DFT results

half-Heusler ZrNiSn [F-43m], (110) surface, no spin; r2SCAN; γ_surf: 2.03 J m⁻²
(221) LiPdGa₂ surface [Fm3̄m]; r2SCAN (remark: perhaps lowered by a distortion); γ_surf: 0.84 J m⁻²
(211) Cs₂(NO₃)Cl surface [Pnma]; r2SCAN+rVV10; γ_surf: 0.28 J m⁻²
(011̄3) LiZrTe₂ surface [P3̄m1]; r2SCAN+D4; γ_surf: 0.50 J m⁻²